{"compound": "silicon nitride", "space_group": "P6₃/m", "system": "β-Si₃N₄ structure, uniaxial strain perpendicular to (112̄0), in-plane lattice parameters fixed", "method": "DFT-PBEsol", "true tensile stress (at 24% tensile strain) [GPa]": 48.4}
{"compound": "polar orthorhombic (Pca21) Hf₀.₅Zr₀.₅O₂ with Ca on 6.25% of the cation sites and compensating vacancies on 3.12% of the O sites", "system": "film orientation (001), biaxial strain +2%, alloy model: one Hf₁₅Zr₁₅Ca₂O₆₂ SQS, domain state: single, tensor axes: 1 = long axis, 3 = P direction from the fluorite reference", "method": "DFT (LDA)", "remark": "not checked against measurements", "piezoelectric constant e33 [C/m²]": -1.78, "piezoelectric constant e31 [C/m²]": -1.57, "piezoelectric constant e32 [C/m²]": -1.59, "piezoelectric constant e15 [C/m²]": -0.32, "piezoelectric constant e24 [C/m²]": 0.51}
{"compound": "interstitial O in amorphous In-Ga-Zn oxide (In:Ga:Zn = 1:3:6)", "system": "at a site where it rests at charge 0 as a peroxide ion, with O bonded to Zn at 1.97 Å, In at 2.19 Å, and O bonded to Ga at 1.86 Å, Zn at 2.13 Å, Zn at 2.23 Å", "method": "HISS", "remark": "a learned potential made the glass; not checked against measurements, and a related check on crystals missed; a single hole may be bound too weakly; one site in one model; a lower form of another sort isn't counted", "effective correlation energy U [eV]": -1.36}
{"compound": "reactant adduct in the vapor-phase ligand-exchange step MoF₆ + Al(CH₃)₃ → Mo(CH₃)F₅ + Al(CH₃)₂F", "system": "S = 0", "method": "ωB97X-D3(BJ)", "Al-F distance (bond that the reaction forms) [Å]": 2.25, "Al-F Mayer bond order (bond that the reaction forms)": 0.11}
{"compound": "gas-phase silylation reaction SiH₂Cl₂ + Si₂H₆ → SiH₃SiHCl₂ + SiH₄", "method": "ωB97X-D3(BJ)", "reaction entropy at 298 K and 1 bar [J/(mol K)]": -3.1, "zero-point contribution to the reaction enthalpy [kJ/mol]": -2.5}
{"compound": "gaseous SrI", "system": "name: strontium monoiodide", "method": "CCSD(T)//ωB97X-D3(BJ)", "remark": "not checked against measurements; probably a little low, as the bonds to iodine come out too short", "anion vertical detachment energy [eV]": 1.31}
{"compound": "otherwise H-terminated Si(110)", "system": "reaction B(CH3)3(g) → B(CH3)2* + CH3* (dissociative adsorption) at two bonded surface atoms (bare Si and bare Si), A = 1.25 nm² per surface cell", "method": "RPBE//r2SCAN+rVV10", "remark": "r2SCAN+rVV10 missed its lab check on barriers", "activation barrier (from the adsorbed state) [eV]": 0.58, "transition-state energy (relative to the separated reactants) [eV]": 0.80, "reverse barrier [eV]": 1.73, "overall barrier (largest rise from any state to a later one) [eV]": 0.80}
{"compound": "Si₂Cl₆ adsorbed on bare rutile-phase TiO₂(110)", "system": "coverage 0.87 × 10¹⁴ cm⁻², molecular state", "method": "HSE06-D3//r2SCAN+rVV10", "remark": "not checked against measurements; depends on the slab's thickness; at best metastable, as a reacted form is lower in r2SCAN+rVV10", "adsorption energy (negative if bound) [eV]": -1.05}
{"compound": "Ta(NMe2)5 adsorbed on amorphous Al2O3 with 7.2 OH per nm²", "system": "coverage 0.45 × 10¹⁴ cm⁻², molecular state", "method": "r2SCAN+rVV10", "remark": "partly dissociated, with a bond stretched by over 18%; one small patch, and a learned potential made the glass; the surface is metastable, as it has a lower form; at best metastable, as a reacted form is lower in r2SCAN+rVV10; a bond of the surface opens", "deformation energy of the surface [eV]": 2.22, "deformation energy of the adsorbate [eV]": 1.73, "interaction energy of the deformed adsorbate and surface [eV]": -5.56, "nonlocal dispersion term of the adsorption energy [eV]": -0.94}
{"compound": "gas-phase reaction WF6 + Si(OH)2(OSiH3)2 → W(OSi(OH)(OSiH3)2)F5 + HF", "system": "second reactant: a molecular model of a geminal silanol; surface modeled: silica", "method": "ωB97X-D3(BJ)", "W-O distance (new bond in the first product) [Å]": 1.82, "W-O Mayer bond order (new bond in the first product)": 1.27, "Hirshfeld charge on the W in the first product [e]": 0.97, "H-F distance (new bond in the second product) [Å]": 0.93, "H-F Mayer bond order (new bond in the second product)": 0.97}
{"compound": "reaction Mo(CH2CHCH2)(Cp)* → Mo(CH2CHCH2)* + (Cp)* on Mo(111)", "method": "harmonic transition-state theory on r2SCAN+rVV10//rev-vdW-DF2", "remark": "the same calculation in rev-vdW-DF2 missed its lab check on barriers; DFT didn't follow the whole path", "log10 of the forward rate constant in s⁻¹ (200 °C)": 1.7, "log10 of the forward rate constant in s⁻¹ (300 °C)": 3.6, "log10 of the forward rate constant in s⁻¹ (400 °C)": 4.9, "log10 of the backward rate constant in s⁻¹ (300 °C, per site at unit coverages)": 0.7}
{"compound": "a-InGaZnO (In:Ga:Zn = 3:1:1)", "system": "Zn atom (bonded to 4 O; 2.68 Å from the defect) at interstitial H (charge -1; as a hydroxyl; nearest metals In at 2.5 Å, Zn at 2.7 Å, In at 2.7 Å, In at 2.8 Å and In at 3.1 Å)", "method": "LAK on r2SCAN geometries", "remark": "such values missed their lab check; a learned potential made the glass; it may ionize in a larger cell; metals trap two of the electrons, and in HSE06 such forms are almost never as stable as charge +1; includes a lasting rearrangement of the glass", "quadrupole coupling C_Q of ⁶⁷Zn [MHz]": 21.0}
{"compound": "CCHCHCH(C)O* → CHCHC* + CCHO* on Ir(211)", "method": "rev-vdW-DF2", "remark": "this method missed its lab check", "activation barrier from the adsorbed reactant [eV]": 0.69}
{"compound": "the gas-phase dissociative electron attachment e⁻ + AlH(OEt) → Al(OEt) + H⁻", "method": "CCSD(T)//ωB97X-D3(BJ)", "remark": "not checked against measurements", "thermochemical threshold energy at 0 K [eV]": 0.70}
{"compound": "amorphous Al₂O₃ capped with amorphous ZrO₂", "system": "Zr atom (bonded to 6 O at 1.98 to 2.23 Å; 2.8 Å from the defect's centre; 1.1 Å into the amorphous ZrO2 from the interface) at interstitial H (charge +1; at the interface) in a stack", "method": "DFT-HSE06", "remark": "one small model of the interface", "intrinsic-atomic-orbital (IAO) charge of Zr (ground state) [e]": 1.65}
{"compound": "hydroxylated α-cristobalite SiO₂(101) (single silanols, 4.9 OH/nm²)", "system": "surface O atom (bonded to Si, and to Hf of the adsorbate; 0.1 Å above the adsorbate-free surface's top heavy atom) beside the adsorbed product of the step O-Hf(MeCp)2(OMe)* → O-HfH(MeCp)2* + H2C=O (earlier: Hf(MeCp)2Me(OMe) binds at O-H and loses Me as CH4), adsorbed at a surface density of 0.61 × 10¹⁴ per cm²", "method": "r2SCAN on r2SCAN+rVV10 geometries", "remark": "the product may have lower forms", "Bader charge of O (ground state) [e]": -1.45, "Bader charge of O (with the core hole, counting its charge) [e]": -0.83}